Simulation summary

DD-RSH-CAM gives cubic potassium hexafluoroaluminate (space group Fm-3m, #225) a calculated DD-RSH-CAM band gap of 13.52 eV.
HSE06 predicts that orthorhombic InNOZn (space group Pca2_1, #29) has a calculated direct band gap of 1.35 eV, a calculated band gap including spin-orbit coupling of 1.35 eV, a mass density of 6.37 g/cc and an energy relative to the most stable decomposition products of 74 meV/atom.